Simulation summary

With r2SCAN with HSE06 band edges, we obtain for the Yb/InGaAs₂(001) contact (remark: this method failed a lab check: a barrier's change between two contacts on one III–V crystal; this method failed a lab check: a barrier's change between two nitrides or other such compounds on Si or Ge) an n-type Schottky barrier of -0.600 eV and a p-type Schottky barrier of 1.12 eV. Calculations on P63/mmc AlTi4N3(0001) on Fm-3m CeO2(111) with r2SCAN+rVV10 with HSE06 band edges (remark: this method failed a lab check: a barrier's change between two metals on one substrate) yield an n-type Schottky barrier of 0.694 eV and a p-type Schottky barrier of 2.78 eV. With r2SCAN with HSE06 band edges, we obtain for the TiGe₂/BeTe(001) contact (remark: this method failed a lab check: a barrier's change between two contacts on one III–V crystal; this method failed a lab check: a barrier's change between two nitrides or other such compounds on Si or Ge) an n-type Schottky barrier of 1.79 eV and a p-type Schottky barrier of 0.622 eV. Calculations on Ni(111) on Sr-ended SrZrO3(101) (orthorhombic perovskite structure) with r2SCAN+rVV10 with HSE06 band edges yield an n-type Schottky barrier of 2.05 eV.